DFT results

AlBPSb (P3m1, No. 156), +2% biaxial strain in the (0001) plane, other dimensions held by DFT-PBEsol -> theoretical smallest valence-to-conduction band gap at the same k-point 0.876 eV
MgCdGe2P3As (P1, No. 1), +3% uniaxial strain along [010] by B1WC -> theoretical smallest valence-to-conduction band gap at the same k-point 1.772 eV
GaBrI2 (P-1, No. 2), at 8 GPa by DFT (LDA) -> theoretical smallest valence-to-conduction band gap at the same k-point 1.004 eV
strontium titanium zirconium oxide Sr3Ti2ZrO9 (P-3m1, No. 164), -2.4% biaxial strain in the (0001) plane by evGW@r2SCAN -> theoretical smallest valence-to-conduction band gap at the same k-point 5.021 eV
dialuminum triselenide (R-3c, No. 167), on the lattice of Cr2Se3 by rSCAN -> theoretical smallest valence-to-conduction band gap at the same k-point 2.189 eV [lab value: unstrained Al2Se3 (wurtzite, P63mc): band gap 3.1 eV (298 K)]
barium orthovanadate (R-3m, No. 166) by DD-r2SCANH+SOC -> theoretical smallest valence-to-conduction band gap at the same k-point 6.832 eV [lab value: optical gap 4.0 eV (rhombohedral, fundamental absorption boundary, optical absorption)]
TiSi2C3 (I-4m2, No. 119), -0.75% uniaxial strain along [001] by r2SCAN0 -> theoretical smallest valence-to-conduction band gap at the same k-point 2.585 eV
rock-salt baria (Fm-3m, No. 225), +2.4% biaxial strain in the (001) plane, other dimensions held by r2SCAN+D4 -> theoretical smallest valence-to-conduction band gap at the same k-point 2.353 eV [lab value: unstrained BaO (NaCl type, Fm-3m): smallest direct gap 3.98 eV (single crystal, 2 K, direct gap at X point)]
sodium zinc gallium oxide NaZn2GaO4 (I-42m, No. 121), +1% biaxial strain in the (110) plane by DFT-HSE06 -> theoretical smallest valence-to-conduction band gap at the same k-point 3.324 eV
Ba2STe (R-3m, No. 166), on the lattice of Pb2STe by M06-SX -> theoretical smallest valence-to-conduction band gap at the same k-point 1.989 eV
cesium sodium selenide CsNaSe (P-6m2, No. 187) by DD-RSH-CAM -> theoretical smallest valence-to-conduction band gap at the same k-point 3.385 eV
B4 magnesium selenide by DD-r2SCANH -> theoretical smallest valence-to-conduction band gap at the same k-point 4.512 eV [lab value: MgSe (zinc blende, F-43m): band gap 4.05 eV (300 K)]